DFT results

Within HSE06 on r²SCAN geometries, a Zn atom (neighbours O at 1.87, 1.91, 2.09 and 2.35 Å; H at 1.82 Å; nearest metal Ga at 3.08 Å; 1.82 Å from the defect) at interstitial H (charge 0; as H on metal; nearest metals Zn at 1.8 Å, Zn at 1.8 Å, Zn at 3.4 Å, Zn at 3.4 Å and Ga at 3.5 Å) in amorphous InGaZnO4 of low density (5.53 g/cm³) (remark: a learned potential made the glass; the isotropic part lacks core polarization; this form is never the stable one in HSE06) is found to have a ⁶⁷Zn isotropic hyperfine parameter A_iso of -53.5 MHz, a ⁶⁷Zn hyperfine principal value (smallest in magnitude) of -37.3 MHz, an intermediate-magnitude ⁶⁷Zn A-tensor principal component of -55.5 MHz and a largest-magnitude ⁶⁷Zn A-tensor principal component of -67.8 MHz.